## Tl2PtCl6 (Fm-3m), (111) surface, ending in TlCl3 over Pt
r2SCAN+rVV10 results
surface energy per unit area: 0.2 J/m²